{"compound": "SnS2O8", "space_group": "C2/m", "system": "119Sn Mössbauer spectrum", "method": "r2SCAN+rVV10", "isomer shift against CaSnO3 or SnO2 (Sn) [mm/s]": 0.01, "quadrupole splitting (Sn) [mm/s]": 1.04, "field gradient Vzz (Sn) [×10²¹ V/m²]": -11.2, "field gradient's asymmetry (Sn)": 0.86}
{"compound": "Pt4AgTe8", "space_group": "F-43m", "method": "r2SCAN+rVV10", "bulk modulus [GPa]": 58}